compound, space group, system, functional, no. of unpaired electrons for defect charge +1, no. of unpaired electrons for defect charge -1
Cu2HgSnSeS3, Cm, Co replacing Sn, r2SCAN with HSE06 band edges, 0.00, 4